Computed values

adsorbed CH$_{3}$CH$_{2}$CH$_{3}$ on Si/Ti-terminated Ti$_{5}$Si$_{3}$(0001); rev-vdW-DF2 (remark: the program warned about an electronic state); ΔZPE of adsorption: 0.01 eV; total net Bader charge summed over the adsorbate atoms: -0.09 e; ΔWF on adsorption, 1.44 nm² per adsorbate: -0.51 eV; highest unscaled harmonic adsorbate frequency ω$_{max}$: 3001 cm⁻¹